When MgHgIn4S8 (space group F-43m) is calculated with DFT (PBEsol), the computed maximum gap around the Fermi energy is 0.870 eV and the computed occupied-unoccupied gap is 0.870 eV.
When zincblende Si0.5Ge0.5 is calculated with hybrid DFT (HSE06), the computed maximum gap around the Fermi energy is 1.114 eV and the computed occupied-unoccupied gap is 1.114 eV. Experimentally, Si0.5Ge0.5 (alloy, amorphous) has an optical gap of 1.43 eV (film, hydrogenated a-Si,Ge:H, about 50 at.% Ge, magnetron sputtered, Tauc plot).
When Te1 Zn1 is calculated with HSE06@PBE, the computed maximum gap around the Fermi energy is 2.226 eV and the computed occupied-unoccupied gap is 2.226 eV. In the lab, it shows a band gap of 2.3 eV (300 K).
When monoclinic O2 Si1 (space group C2) is calculated with DFT (PBEsol), the computed maximum gap around the Fermi energy is 5.669 eV and the computed occupied-unoccupied gap is 5.669 eV. Experimentally, O2 Si1 (phase not stated) has a band gap of 9.0 eV (300 K).